DFT results

Q: What does Tersoff (force field) give for SiGe7 [P-4m2] (at 4.5 GPa)?
A: The volume is 21.2 Å^3/atom.